DFT results

PbFCl-type GdOCl / PBEsol / largest spin moment on one atom 6.853 μB
trigonal Cd2HgS3 [P3m1, trigonal] / PET-OMAD-S (machine-learned potential) / volume 25 Å³/atom
Ba2PtPd, (100) film, about 11 Å thick (on the ordered crystal's own axes), with Rh for the outermost Pd / PBEsol / work function 2.5 eV
In2Ga2PAs3 [C2], neutral Ga vacancy, 32-atom cell / HSE06 / calculated widest gap near the Fermi level 0.825 eV / calculated gap between filled and empty levels 0.000 eV
cubic NpB12(001) slab [Fm-3m, cubic], 3.7 Å thick film / v2-sregTM / work function 6.0 eV
tetragonal Sr2RuZnO6 [I4/m, tetragonal], V_{O}^{×} center (6-fold site), 40-atom host supercell, chemical potentials taken from the elemental phases / PBEsol / formation energy 1.9 eV
La2PdSi3 [Fmmm], neutral Si-on-Pd antisite, 24-atom cell / r²SCAN / mean outward shift of the defect site's first shell of neighbours 0.019 Å / largest shift of a host atom 0.048 Å
ScIrCoGa [F-43m], Nb substituting for Sc, 1 in 8 / PET-OMat-S (machine-learned potential) / substitution energy 0.5 eV
tetragonal HfGeO4(100) slab [P4/nbm, tetragonal], 5.1 Å thick film / HSE06 / ionization energy 8.5 eV
orthorhombic Sr8S2TeSe5 [Immm, orthorhombic] / HSE06 / energy of mixing from Sr4SSe3 and Sr4STe3 in the Cmmm structure 5.394 meV/atom
In2ZrCl6 [C2/m], (001) surface, 22.9 Å film / SOGGA (remark: doubtful: the cell may not be fully relaxed) / electron affinity 4.2 eV
monoclinic Ti5Hf2C2N5 [C2/m, monoclinic], Hf_{Ti}^{×} center (site 1 of 3), 42-atom host supercell, chemical potentials taken from the elemental phases / HSE06 (remark: doubtful: it includes the strain energy of another functional's geometry) / formation energy 0.0 eV
hexagonal CuZnAs(11-20) slab [P6_3mc, hexagonal], 4.1 Å thick film / PBEsol / ionization energy 5.7 eV
monoclinic fergusonite LuNbO4, Re_{Lu} center, substitution level 1/4 / r²SCAN+D3(BJ)-ATM / net spin moment of the cell 2 μB
Pb2HgS2I2 [C2/m] / PBEsol / volume 32 Å³/atom
Cd3Zn2Te4Se [Cm] / HSE06 / bulk modulus 44 GPa